Formula	Space group	Functional	Result	experimental value
CaGa2As2	R-3m, No. 166	r2SCAN	density 4.77 g/cm³; energy above competing phases -21 meV/atom; cohesive energy 3.48 eV/atom	CaGa2As2 (trigonal): density 4.793 g/cm³ (200 K, calculated from X-ray cell)
RhCd2	P4/mmm	r2SCAN	formation energy -0.20 eV/atom	-